Simulation summary

V$_{3}$S$_{4}$ (P6$_{3}$/m) by hybrid DFT (HSE06) → theoretical direct band gap 1.15 eV
LiBa2PtO6 (Fm-3m) by hybrid DFT (HSE06) → theoretical bandgap energy 0.7 eV